[r2SCAN+rVV10] GeTa2Te6 (P1): volume = 28.5 Å³ per atom